* MgPb3Te2SSe (No. 1): Hartree-Fock (remark: doubtful: it includes the strain energy of another functional's geometry) energy of mixing from MgPb3S3Se and MgPb3Te3Se in the Cm structure 42.98 meV/atom